Simulation summary

r2SCAN ΔSCF predicts that Al on Zr's site next to Ga on Zr's site in monoclinic ZrO2 (P21/c) (charge 0, atom: O with 1 O at 1.50 Å and 1 Al at 1.86 Å, 1.9 Å from the defect) (remark: such values missed their lab check) has an O 1s BE shift referenced to the same crystallographic site in the pristine host of 2.08 eV, an O 1s core-level shift with respect to the site-averaged pristine bulk value of 1.86 eV, an initial-state contribution to the O 1s core-level shift relative to the same site in the perfect crystal of 1.73 eV and a screening contribution to the O 1s binding-energy shift with respect to the corresponding site in the pristine crystal of 0.35 eV.

r2SCAN ΔSCF gives an O atom (neighbours Ga at 1.86 Å (which has 4 O), Ga at 1.87 Å (4 O), Ga at 1.89 Å (4 O)) in a-InGaO (In:Ga = 1:5) (defect-free, quenched sample 5) (remark: not checked against measurements; a learned potential made the glass) an O 1s binding energy relative to the average for oxygen in the defect-free film of 0.58 eV.